thermal (plasma-free) ALD of W on W(110), W(C6H6)2 + HCOOH chemistry, doses: 10 Pa for 2 s then 100 Pa for 10 s, with 5 s purges / a mean-field microkinetic model on RPBE//rev-vdW-DF2 (worse than guessing on published processes) (remark: this model missed its lab check; the model has no sink for the precursor's carbon, so any that stays limits growth; saturation is unsure, as dense layers rebuild the surface; no growth of W; that may be false, as this functional puts deposition too far uphill) / net W loading per cycle at T = 400 °C 0.013 atoms/nm²
amorphous In-Zn mixed oxide with a molar In-to-Zn ratio of 1:2, Zn atom (bonded to 4 O; 3.06 Å from the defect) at an O vacancy (charge 0; the missing O was bonded to 2 In and 2 Zn; nearest metals In at 1.8 Å, Zn at 1.8 Å, Zn at 2.5 Å, In at 2.7 Å and Zn at 3.1 Å) / r2SCAN (remark: such values missed their lab check; a learned potential made the glass; the sign means little, as η is near 1) / ⁶⁷Zn quadrupole coupling constant (C_Q) -16.0 MHz / electric field gradient asymmetry parameter 0.97
a-HfO2 (6.7 OH/nm²), Cl atom (in Cl4Ta; bonded to Ta; one of 2 alike) of the adsorbed product of the step O-H* + TaCl5 → O-TaCl4* + HCl, coverage 0.84 per nm² / r2SCAN ΔSCF on r2SCAN+rVV10 geometries (remark: its lab check passed, but had no case like this; one small patch, and a learned potential made the glass; the product may have lower forms) / Cl 2p3/2 core ionization energy (relative to the vacuum level of the surface with no adsorbate, calibrated using one experimental peak) 203.46 eV
reaction SiIOCH(CH2N(CH3)2)(CH3)* → dmap* + SiI* on Ni/Si-terminated NiSi(010) (axes b < a < c), dmap: 1-dimethylamino-2-propoxide / optB88-vdW//rev-vdW-DF2 (remark: not checked against measurements) / reaction energy for separately adsorbed reactants and products -0.28 eV
AlI3* dissociation to AlI2* and I* on the Al/Co-terminated CoAl(110) surface at a preadsorbed CO coverage of 6.6 nm⁻², 0.91 nm² cell / harmonic transition-state theory on r2SCAN+rVV10//rev-vdW-DF2 (remark: the same calculation in rev-vdW-DF2 missed its lab check on clean surfaces' barriers; the saddle has no imaginary mode on a rigid slab; the layer rearranges into a higher form than its reference, and a lower one may exist; the slab's lower magnetic state isn't used; may be too fast, as any rise to the separated fragments isn't counted) / log10(k_f/s⁻¹) at 200 °C 6.8 / log10(k_f/s⁻¹) at 300 °C 7.7 / log10(k_f/s⁻¹) at 400 °C 8.3 / log10 of the unblocked reaction probability per gas-surface encounter at 300 °C (no blocking by the layer) 0.0
O vacancy with 2 added H atoms near the amorphous La2O3/amorphous HfO2 interface, 0.5 Å into the amorphous HfO2 from interface 1 / r2SCAN (remark: one site in one model; not checked against measurements) / total energy gain from adding 2 free H atoms, charge state 0 throughout 6.79 eV / total energy gain from adding 2 free H atoms, charge state -1 throughout 6.63 eV / total energy gain from adding 2 free H atoms, charge state -2 throughout 6.86 eV / E_b relative to 2 free H atoms (positive if bound), E_F at the CBM of a-La2O3 6.85 eV
NbSi2 (space group No. 180), nickel at the niobium position, rich limits set by the pure elements or spontaneous vacancies, ignoring other compounds / PBEsol on r2SCAN geometries (remark: not checked against measurements) / dissolution energy of Ni from bulk Ni (Nb-rich) 2.32 eV / dissolution energy of Ni from bulk Ni (Si-rich) 0.34 eV
clean Ir(111), ordered monolayer of the amine C10H6F17N (R-NH2 → RNH2*, R = 1H,1H,2H,2H-perfluorodecyl), 3.14 molecules per nm², 2 per cell / r2SCAN+rVV10 on rev-vdW-DF2 geometries (remark: not checked against measurements; a thicker slab probably binds a little more strongly) / monolayer formation energy per molecule from the uncoated substrate and the vapor (negative values favorable) -2.22 eV